{"compound": "HfFeSb (hafnium iron antimonide)", "space_group": "F-43m, cubic", "system": "pair: Fe Hf", "method": "a learned potential", "lowest antisite-pair formation energy from a machine-learning interatomic potential [eV]": 4.81}